| Formula | Space group | Case | Functional | Result |
|---|---|---|---|---|
| Ag2F3 | #167 | initial structure: R-3 | PBEsol | density of states within about 0.2 eV of the Fermi energy 0.467 states/eV per atom; ΔE relative to R-3c 0.00 meV per atom |
| FeNi4Pt4 | #139 | - | EAM (force field) | stiffness matrix element C44 81.49 GPa; Poisson's ratio (Voigt–Reuss–Hill average) 0.375; polycrystalline longitudinal sound velocity 4.147 km s⁻¹; shear sound speed (polycrystalline) 1.853 km s⁻¹; Debye temperature from elastic wave velocities 268.9 K |